DFT results

- m-hafnium oxide, Mg dopant on a Hf site (Mg_Hf), spin state with total moment 2 μB for defect charge +2 and 1 μB for defect charge +1: HSE06 hybrid DFT (remark: the same atoms are lower as another defect; such values missed their lab check) effective phonon energy (charge +2, along the +2/+1 configuration coordinate) 24 meV, relaxation energy (charge +1, from the geometry of charge +2) 1.24 eV, Huang Rhys factor (charge +1, from the geometry of charge +2) 37, effective phonon energy (charge +1, along the +2/+1 configuration coordinate) 29 meV, emission width at 0 K (electron capture at charge +2) 0.54 eV
- gaseous SiH2ClI⁻, doublet, anion of: chloroiodosilane: ωB97X-D3(BJ) Hirshfeld charge on the Si atom 0.04 e, Hirshfeld charge on each H atom -0.11 e, Hirshfeld charge on the Cl atom -0.35 e, Hirshfeld charge on the I atom -0.47 e, Hirshfeld spin population on the Si atom 0.58, Hirshfeld spin population on each H atom 0.03
- one N atom replacing one O atom in a-InGaZnO4 cooled at a rate of 3 K ps⁻¹, averaged across sites, EF at the CBM, relative to half the N2 and half the O2 energies: HISS (remark: a learned potential made the glass; not checked against measurements, and a related check on crystals missed; a single hole may be bound too weakly) formation energy (charge 0) 4.80 eV
- reaction TaCp(CO)* → Ta(CO)* + (Cp)* on Al-terminated Al3Ta(110): RPBE//rev-vdW-DF2 (remark: this method puts whole depositions too far uphill) reaction energy (each species adsorbed separately) 1.84 eV
- layered hexagonal (held flat) AlN with Zn on 8.33% of the cation sites and Si on 8.33% of the cation sites, clamped to the wurtzite phase's (0001) plane at -3% biaxial strain, one quasi-random Al40Zn4Si4N48 cell: HSE06 on r2SCAN+rVV10 geometries (remark: not checked against measurements) highest filled level relative to the wurtzite film's (aligned at the anions) 0.60 eV, lowest empty level relative to the wurtzite film's (aligned at the anions) 0.09 eV
- the reaction Rh(hfac)* + H* → Rh* + Hhfac* on Rh(111), Hhfac: hexafluoroacetylacetone (enol), hfac: hexafluoroacetylacetonate: harmonic transition-state theory on RPBE//rev-vdW-DF2 (remark: the saddle is only one stage's, and another may be higher; DFT didn't follow the whole path) log10 of the forward rate constant in s⁻¹ (200 °C, per site at unit coverages) 1.0, log10 of the forward rate constant in s⁻¹ (300 °C, per site at unit coverages) 3.0, log10 of the forward rate constant in s⁻¹ (400 °C, per site at unit coverages) 4.4, log10 of the backward rate constant in s⁻¹ (300 °C, per site at unit coverages) 6.7
- copper adatom on free-standing monolayer hexagonal BN: rev-vdW-DF2 (remark: the conduction band edge is a weakly bound state; such values missed their lab check) transition level below conduction band (+1/0) 3.96 eV, transition level below conduction band (0/-1) 0.88 eV
- the reaction CNH* → NH* + C* on Al/Rh-terminated RhAl(110): harmonic transition-state theory on optB88-vdW//rev-vdW-DF2 (remark: the same calculation in rev-vdW-DF2 missed its lab check on barriers) log10 of the forward rate constant in s⁻¹ (200 °C) -9.2, log10 of the forward rate constant in s⁻¹ (300 °C) -5.8, log10 of the forward rate constant in s⁻¹ (400 °C) -3.3, log10 of the backward rate constant in s⁻¹ (300 °C, per site at unit coverages) 1.8
- α-quartz SiO2(0001) with 9.7 geminal silanols per nm², after adsorbing 0.7 HF per nm², 1.44 nm² cell: r2SCAN+rVV10 (remark: from a provisional projection) mean F-Si ICOHP (added F bonded to 1 Si) -8.98 eV, mean F-Si bond order ICOBI (added F bonded to 1 Si) 0.66
- cyclic surface species [CH(SiI3)CHCHCHCH] on the Si termination of NiSi2(111): detailed balance with unit sticking on rev-vdW-DF2 (remark: this method missed its lab check on binding energies) log10 of the desorption rate constant in s⁻¹ (200 °C) 2.6, log10 of the desorption rate constant in s⁻¹ (300 °C) 5.6, log10 of the desorption rate constant in s⁻¹ (400 °C) 7.7
- ZrP (Fm-3m), averaged over orientations, single crystal with fully diffuse surfaces: r2SCAN + a Boltzmann size-effect model (remark: not checked against measurements; its bulk resistivity comes from a calculation that missed its lab check) square-wire resistivity at 295 K (5 nm wide) 46.5 μΩ cm, square-wire resistivity at 295 K (10 nm wide) 36.5 μΩ cm, square-wire resistivity at 295 K (20 nm wide) 31.9 μΩ cm, square-wire resistivity at 295 K (50 nm wide) 29.3 μΩ cm
- Si-substituted wurtzite AlN (cation-site fraction 6.25%) with compensating cation vacancies (cation-site fraction 2.08%), (0001) film, equibiaxial strain -2%, one SQS realization, cell contents Al44Si3N48: r2SCAN meta-GGA (remark: the same calculation in r2SCAN+rVV10 missed its lab check) optical permittivity perpendicular to c 4.14, optical permittivity along c 4.38
- wurtzite ZnO containing 4.17 at.% calcium relative to total cations, cell relaxed to zero stress, single Zn46Ca2O48 SQS, lowest-energy polarization inversion path found with no imposed uniformity, 48 f.u.: r2SCAN+rVV10 volume per cation site (at the transition state) 24.25 Å³, c/a ratio (at the transition state) 1.597, computed band gap (at the transition state) 1.3 eV
- diamond cubic silicon (Fd-3m, cubic), H in an interstitial position (H_i), BTE-RTA, T = 300 K, q = +1, n_def = 1e20 cm⁻³, carrier-phonon scattering not included: r2SCAN + T-matrix and Boltzmann transport (remark: this method missed its lab check on dopants that give free carriers; rough, as an atom is too loosely held to be harmonic) phonon frequency (below which 50% of the heat is carried) 2.1 THz, phonon mean free path (below which 50% of the heat is carried) 1000 nm
- the gas-phase reaction SiH2(SMe2) → SiH2 + Me2S: a collision-limit estimate on r2SCAN-D4//PBE0-D3(BJ) (remark: not checked against measurements) log10 of an upper bound on the high-pressure rate constant in s⁻¹ (200 °C) 2.5, log10 of an upper bound on the high-pressure rate constant in s⁻¹ (300 °C) 5.0, log10 of an upper bound on the high-pressure rate constant in s⁻¹ (400 °C) 6.8
- orthorhombic Zr2Ni3Si4 (Cmce, orthorhombic), at the r2SCAN equilibrium geometry, lattice constants ordered a < c < b: r2SCAN + Boltzmann transport with a constant mean free path (remark: this method missed its lab check; so anisotropic that a polycrystal's value can lie far from the mean) apparent carrier density from the size of the mean Hall coefficient at 295 K 2.03 ×10²² cm⁻³, Hall mobility at 295 K per nm of mean free path 1.48 cm²/(V s)